{"compound": "otherwise H-saturated Si(110) surface", "system": "band of the twist of SiH2 bonded to Cl and Ge (one mode per cell) at the reacting site after the step SiH2Cl2(g) → SiH2Cl* + Cl* (at two bonded surface atoms (bare Ge and bare Ge)), in-plane cell area of 1.3 nm²", "method": "DFT (PBEsol)", "remark": "not checked against measurements; the product may have lower forms", "infrared intensity per cell for polarization perpendicular to the surface [km/mol]": 0.3}
{"compound": "amorphous SiO2 surface with 4.1 OH groups per nm²", "system": "band of the Si-H stretch of SiH2 bonded to I and O (2 modes per cell) at the reacting site after the step O-H* + SiH2I2 → O-SiH2I* + HI, in-plane cell area of 1.5 nm²", "method": "DFT (PBEsol)", "remark": "not checked against measurements; one small patch, and a learned potential made the glass; the product may have lower forms", "infrared intensity per cell for polarization perpendicular to the surface [km/mol]": 32}